{"formula": "atomic S on the Al-terminated θ-CuAl2(001) surface", "case": "1.4 S/nm², most stable site", "xc": "rev-vdW-DF2", "maximum relaxation distance of any host atom [Å]": 0.44, "host-lattice strain energy [eV]": 0.29}
{"formula": "Si–O bond-breaking step in the wet etching of SiO2 (modeled by the Si(OH)3-OSiH3 cluster) by aqueous HF with HCl", "case": "3 additional explicit water molecules, 1 M preassociated etchant, associative pathway", "xc": "LC-ωPBE-D3(BJ)/SMD//B3LYP-D4", "remark": "this method missed its lab check; in ωB97M-V/SMD it lies below a neighboring minimum, so is no barrier from that side", "ΔG‡ for Si-O bond cleavage via TS3 measured from the separated reactants at 25 °C [kJ/mol]": 39.4}
{"formula": "gaseous TiCl2Br", "case": "name: bromodichlorotitanium", "xc": "r2SCAN-D4//ωB97X-D3(BJ)", "vertical ionisation energy (VIE) [eV]": 8.75}
{"formula": "otherwise clean Ge(001)-2×1, strained by +1.5% in its plane", "case": "reaction Cl* + H* → HCl(g) (recombinative desorption) at neighbouring atoms of two dimers in one row (Ge-Cl and Ge-H), 2.64 nm² cell", "xc": "transition-state theory on HSE06-D3(BJ)//r2SCAN+rVV10", "remark": "r2SCAN+rVV10 missed its lab check on barriers; the products lie above the transition state", "log₁₀ of the first-order rate constant for barrier crossing at 300 °C, in s⁻¹": 0.9, "log₁₀ of the first-order rate constant for barrier crossing at 400 °C, in s⁻¹": 2.6, "log₁₀ of the first-order rate constant for barrier crossing at 500 °C, in s⁻¹": 4.0}